Simulation summary

compound & space group & system & method & remark & result \\
\hline
Ge vacancy near the interface of pseudomorphic Si on Si0.75Ge0.25(001) & - & 7.5 Å deep in Si0.75Ge0.25 from interface 1, site coordinated by 2 Ge and 2 Si & HSE06 & one site in one model; a nearby site is lower; a lower state of another sort isn't counted; includes a wider rearrangement of the stack; this method missed its lab check & ε(-1/-2) − E_VBM, Si0.75Ge0.25 0.76 eV; trap depth below the Si0.75Ge0.25 conduction band edge, -1/-2 transition 0.25 eV; Et − Ev (-1/-2), Si 0.92 eV; separation of the Si conduction-band bottom from the -1/-2 charge-state transition level, E_CBM − ε 0.06 eV \\
amorphous In-Ga-Zn-O (In:Ga:Zn = 10:1:1) & - & In atom (with a share of the trapped electrons; neighbours O at 2.14, 2.15 and 2.26 Å; nearest metal In at 2.85 Å; 2.05 Å from the defect) at an O vacancy (charge 0; the missing O was bonded to 3 In and 1 Zn; nearest metals In at 2.1 Å, In at 2.1 Å, Zn at 2.6 Å, In at 2.9 Å and Zn at 3.7 Å) & r²SCAN & a learned potential made the glass & sphere-projected s population difference for the same atom (defective minus defect-free) 0.18 \\
gas-phase abstraction Ni(Me-amd)2 + CH3 → Ni(CH3NC(CH2)NCH3)(Me-amd) + CH4 & - & Me-amd: N,N'-dimethylacetamidinate & PW6B95-D3(BJ)//ωB97X-D3(BJ) & the same calculation in ωB97M-V missed its lab check on activation energies & ΔH‡(298 K) relative to separated reactants on the doublet surface 30.8 kJ mol⁻¹ \\
F_i in a-Ga-Zn-O (Ga:Zn = 2:1) & - & site where it relaxes to a fluoride ion in charge state -1, d(F–Zn) = 2.01, 2.20 Å, d(F–Ga) = 2.07 Å, EF = E_CBM, μ_F = ½E(F2) & DD-PBE0 & a learned potential made the glass; not checked against measurements; one site in one model; includes a lasting rearrangement of the glass & E^f (q = -1) -4.14 eV \\
Ta2C & P-3m1 & Cr migration by the vacancy mechanism, on Ta's site, paired with a vacancy of Ta & optB86b-vdW on r²SCAN geometries & - & Cr magnetic moment at the saddle point 0 μ_B \\
amorphous indium-gallium oxide (2:1 In:Ga) & - & Ga atom (bonded to 5 O; 3.49 Å from the defect) at interstitial H (charge -1; as a hydroxyl; nearest metals In at 2.6 Å, In at 2.8 Å, In at 2.8 Å, In at 2.8 Å and Ga at 2.8 Å) & r²SCAN & such values missed their lab check; a learned potential made the glass; metals trap two of the electrons, and in HSE06 such forms are almost never as stable as charge +1; includes a lasting rearrangement of the glass & gallium-71 quadrupolar coupling C_Q -22.4 MHz; ηQ 0.27 \\
reaction Si(CH3)2(OSiH3)(CH2CH2CF3) + HF → SiF(CH3)2(CH2CH2CF3) + SiH3(OH) in aqueous solution & - & 1 M undissociated species in pure water, implicit solvent only & ωB97M-V/C-PCM//B3LYP-D4 & checked against only a few measurements & Gibbs free energy of reaction at 25 °C -29.6 kJ mol⁻¹ \\
ionization of [Cr(C6H5O7)(H2O)3] in water to its conjugate base [Cr(C6H5O7)(OH)(H2O)2]⁻ and H⁺ & - & ligand, in any protonation state: citrate & ωB97M-V/SMD//B3LYP-D4 with no outer waters and a literature proton hydration energy & this method missed its lab check; the method's mean absolute error on like measurements is 4.1 log units & pK_a at 25 °C 4.4; ΔG°_rxn(25 °C) 25.3 kJ mol⁻¹ \\
CH2CH* → CH2* + CH* on Al-terminated Ni2Al3(10-11) & - & - & rev-vdW-DF2 & this method missed its lab check & barrier height from the adsorbed reactant to the transition state 1.16 eV \\
TaN & P-6m2, no. 187 & (10-10) cleavage through a layer of substitutional Cl on N sites, WC-type structure, 2.95 Cl per nm² or 1 per 4 primitive surface cells, neutral cell, cleaved between planes 1.70 Å apart, N-terminated on one side and Ta-terminated on the other & r²SCAN & r2SCAN probably overstates the clean faces' magnetism & rigid-body separation energy E_sep at a crack opening of 0.25 Å 0.601 J m-2; rigid-body separation energy E_sep at a crack opening of 0.45 Å 1.543 J m-2; rigid-body separation energy E_sep at a crack opening of 0.65 Å 2.527 J m-2; rigid-body separation energy E_sep at a crack opening of 0.9 Å 3.560 J m-2; rigid-body separation energy E_sep at a crack opening of 1.4 Å 4.348 J m-2; rigid-body separation energy E_sep at a crack opening of 2.2 Å 4.390 J m-2 \\
alpha-Al2O3 & R-3c & Si on Al's site next to interstitial O, charge -3, atom: O with 4 Al at 1.77 to 2.02 Å and 3 O at 2.15 to 2.30 Å, part of the defect & PBEsol ΔSCF on r²SCAN geometries & such values missed their lab check & O 1s core-level binding energy shift from the defect-free crystal -2.45 eV \\
the transition state of the gas-phase ligand exchange ZrCl4 + SiF4 → ZrCl3F + SiClF3 & - & singlet path & ωB97X-D3(BJ) & - & d(Zr–Cl) of the breaking bond 2.51 Å; Mayer bond order of the scissile zirconium–chlorine bond 0.62; d(Si–F) of the breaking bond 1.75 Å; Mayer bond order of the scissile silicon–fluorine bond 0.71; forming Zr–F bond length 2.18 Å; Mayer bond order of the incipient Zr···F bond 0.32 \\
diffusion of the interstitial C along the coincidence interface of tetragonal MoSi2(110) with Ru(0001) & - & commensurate 7:19 supercell, rotated 4.2°, with Ru strained 1.6%/1.3% & PBEsol & the same calculation in r2SCAN missed its lab check; an idealized interface & E_segr vs the same defect in bulk MoSi2 (<0 = bound) -3.45 eV \\
slab of Pca2_1 Hf0.5Zr0.5O2(111) in contact on both sides with the (111) surface of short-circuited iridium electrodes & - & 6 cation planes thick, ordered alloy, fcc Ir strained to fit the film, abrupt single-domain model, polarization counted from cubic fluorite, with 1/2 N added for each outermost cation at its top interface, polarized toward the top interface & RPBE on r²SCAN+rVV10 geometries & not checked against measurements & ΔΦBn (top interface, vs. stoichiometric interface) 0.02 eV \\
first transition state in the aqueous oxidation of the Si-Si bond of SiHF-Si on an edge of a ten-atom cage cut from silicon and capped with H, as on a (100) face (a cluster model of silicon) by peracetic acid with HF & - & 3 further explicit waters, etchant at 1 mol/L, its parts already together, multistep oxidation; at this point: Si-O forms and H transfer & ωB97M-V/SMD//B3LYP-D4 & - & Wiberg index of the scissile Si–Si bond to the leaving group 0.95; IAO charge on the central Si atom 0.77 e; q_IAO(leaving Si) -0.01 e; Si-O Wiberg bond order (forming bond) 0.21 \\
diamond(111), with one H on each top C atom, after adsorbing 4.6 H per nm² & - & removal of one surface atom as CH2(g), cell area 0.88 nm² & HSE06//r²SCAN+rVV10 & not checked against measurements; a rebuilt layer, which a real surface needn't reach; an upper bound & ΔE_removal at the most favorable site found, with any ligands drawn from the surface 5.95 eV \\
gaseous Hguan & - & name: N,N'-diisopropyl-N'',N''-dimethylguanidine & binary-encounter-Bethe (BEB) theory on G0W0 levels//ωB97X-D3(BJ) & not checked against measurements & rate coefficient for ionization by electron impact (Maxwell–Boltzmann distribution, k_BT_e = 2 eV) 9.1e-16 m³/s; rate coefficient for ionization by electron impact (Maxwell–Boltzmann distribution, k_BT_e = 3 eV) 6.8e-15 m³/s; rate coefficient for ionization by electron impact (Maxwell–Boltzmann distribution, k_BT_e = 5 eV) 4.3e-14 m³/s; rate coefficient for ionization by electron impact (Maxwell–Boltzmann distribution, k_BT_e = 10 eV) 2.2e-13 m³/s \\
loss of one H atom from adsorbed CH3CH(CH3)OH to the Mo(110) surface, leaving CH3CH(CH2)OH* and H*, at a CO precoverage of 10.7 per nm² & - & A = 1.12 nm² & rev-vdW-DF2 & - & breaking C-H bond distance at the TS 1.62 Å; ν‡ (magnitude of the imaginary frequency, fixed slab) 524 cm^-1; q_ads(TS), net Bader charge -0.22 e; ZPE correction to the forward barrier -0.11 eV \\
the reaction CH3CH* → CH3C* + H* on Si/Ti-terminated Ti5Si3(0001) & - & - & harmonic transition-state theory on RPBE//rev-vdW-DF2 & the program warned about an electronic state & log10 kf(200 °C) in s⁻¹ 8.4; log10 kf(300 °C) in s⁻¹ 9.2; log10 kf(400 °C) in s⁻¹ 9.8; log₁₀(k_−1/s⁻¹), reverse step, per site with θ = 1 for each reacting adsorbate, T = 300 °C 0.0 \\
the aqueous cleavage of the Si-H bond of SiH(NH2)2-H (a cluster model of hydrogen-rich nitride or polysilazane) by HF2⁻ & - & 3 further explicit waters, etchant at 1 mol/L, associative path & ωB97M-V/C-PCM//B3LYP-D4 & this method missed its lab check; the change with temperature is unreliable; probably overstates the barrier, as another protonated group would leave first & log10 of the reaction rate per bond in 1/s from the Eyring equation at 80 °C with 1 M etchant -0.6 \\
InP & F-43m, no. 216 & (100) cleavage, split across an interplanar gap of 1.48 Å, exposing phosphorus on one face and indium on the opposite face & r²SCAN & - & decohesion stress at 1.05 Å opening without atomic relaxation 22.4 GPa; decohesion stress at 1.4 Å opening without atomic relaxation 14.9 GPa; decohesion stress at 1.9 Å opening without atomic relaxation 7.34 GPa; decohesion stress at 2.6 Å opening without atomic relaxation 2.75 GPa; decohesion stress at 3.6 Å opening without atomic relaxation 0.77 GPa \\
SiHBr2* dissociation into SiBr2* + H* on ScSi(010) (Sc/Si termination, c < a < b setting) & - & - & rev-vdW-DF2 & this method missed its lab check; an adsorbate has partly split; only an estimate, as no saddle converged & barrier height from the adsorbed reactant to the transition state 0.23 eV \\
a single Ru adatom on one layer of pseudomorphic Ru on Pt(111) & - & - & PBEsol & the same calculation in r2SCAN+rVV10 missed its lab check on metal adatoms; the added element's arrangement is assumed & energy of adsorption from the free atom (negative for stable adsorption) -7.274 eV \\
Si & Fd-3m, no. 227 & interstitial F at the perfect 60° dislocation, Burgers vector 1/2⟨110⟩, line along ⟨110⟩, glide plane (111), core structure: glide set, with a 5/7 ring and its core atoms paired along the line, one defect per 15.4 Å of line & r²SCAN & this method missed its lab check & dislocation binding energy for a Fermi level 0.21 eV above the valence band maximum, positive if attractive 1.16 eV; dislocation binding energy for a Fermi level 0.34 eV above the valence band maximum, positive if attractive 1.17 eV \\